Computed values

| Crystal | Space group | Case | Method | Remark | Result |
|---|---|---|---|---|---|
| Ti4PdPt3Ge4 | P-43m | neutral Pt vacancy, 24-atom cell, from the pure elements | revTPSS | doubtful: it includes the strain energy of another functional's geometry | ΔEf 2.9 eV |
| orthorhombic MgZn4S4O | Imm2 | - | DFT (r2SCAN) | - | cell volume per atom 18 Å^3/atom |
| hexagonal Ta5NbN6 | P-62m | - | DFT (r2SCAN) | - | heat of formation -1.4 eV per atom |
| monoclinic GeSi3O8 | C2 | neutral O vacancy (V_O) (site 2 of 4), supercell size: 24 atoms | PBE0@PBE | - | computed largest energy gap near the Fermi level 7.745 eV; computed energy gap between occupied and unoccupied states 7.745 eV |
| orthorhombic GaAl3Sb2As2 | Amm2 | neutral Sb self-interstitial (Sb_i), supercell size: 32 atoms | hybrid DFT (HSE06) | doubtful | net μ_spin per cell 0.000 Bohr magnetons; maximum spin magnetic moment on a single atom 0.000 Bohr magnetons |
| hexagonal Ca3Ag3As2P | P-62c | - | DFT-PBEsol | - | mass per unit volume 5.726 g/cm^3; mean nearest-neighbour distance 2.751 Å; lattice parameter a 7.041 Å; length of lattice vector c 8.439 Å; mean interatomic distance between phosphorus and its 9 nearest neighbouring atoms 2.866 Å; mean interatomic distance between arsenic and its 9 nearest neighbouring atoms 2.860 Å |
| cubic HfCoSi | F-43m | W replacing Hf (W_Hf), 1 of 8 replaced | DFT-PBEsol | doubtful | near-Fermi-level density of states (DOS, window half-width ≈ 0.4 eV) 0.932 states/eV per atom |
| trigonal Ga2AlAs2Sb | P3m1 | (11-20) slab, 4.2 Å thick | hybrid DFT (HSE06) | - | CBM depth below vacuum 3.5 eV |
| hexagonal close-packed rhodium metal | - | (0001) slab, 6.5 Å thick | MACE-MPA-0 (machine-learned potential) | - | surface energy γ 1.8 J/m² |
| rhombohedral InAlNSb | R3m | Se replacing N (Se_N), 14.3% Se doping | DFT (LDA) | - | near-Fermi-level density of states (DOS, window half-width ≈ 0.4 eV) 0.234 states/eV per atom |
| rhombohedral YbGePI | R3m | sheet, 2-layer-thick film | rev-vdW-DF2 | doubtful | work function φ 5.7 eV |
| B20-type rhodium germanide | - | (001) slab, 7.3 Å thick | DFT (r2SCAN) | - | work function φ 4.6 eV |